Simulation summary

the pre-reaction complex of the gas-phase ligand exchange ScH2Br + SiH4 → ScH3 + SiH3Br (singlet) was studied in ωB97X-D3(BJ), where its d(Sc–Br) for the bond broken by the reaction equals 2.45 angstrom, its scandium-bromine bond order from Mayer analysis for the bond that the reaction breaks equals 1.00, its d(Si–H) for the bond broken by the reaction equals 1.51 angstrom, its silicon-hydrogen bond order from Mayer analysis for the bond that the reaction breaks equals 0.78, its scandium–hydrogen distance for the bond that the reaction forms equals 2.21 angstrom and its Mayer bond order of the Sc–H bond formed in the reaction equals 0.17.